First-principles data

[DFT-PBEsol] Li3LaBi2 in No. 164, (0001) in-plane biaxial strain of +1%: strain along the (0001) plane normal = -0.537 %
[DFT (LDA)] NaSH in No. 11 (remark: doubtful: it relaxed to a cell whose proportions differ from the given one's by over 8%): formation energy per atom = -0.86 eV per atom [expt.: NaSH (R-3m): formation enthalpy -56.5 kcal/mol (298 K)]
[DFT (r2SCAN)] Mg2Cd2ZnHgTe6 in C2, +1% biaxial strain in the (100) plane: a-axis length = 6.373 Å, b-axis length = 19.52 Å, unit-cell edge length c = 6.525 Å, ρ = 5.340 g/cc, average nearest-neighbor distance = 2.757 Å, minimum first-shell coordination distance d_min of Cd = 2.833 Å
[hybrid DFT (HSE06)] SrHfO3 in No. 194: calculated band gap Eg = 5.28 eV [expt.: SrHfO3 (cubic perovskite, Pm-3m): band gap 6.1 eV]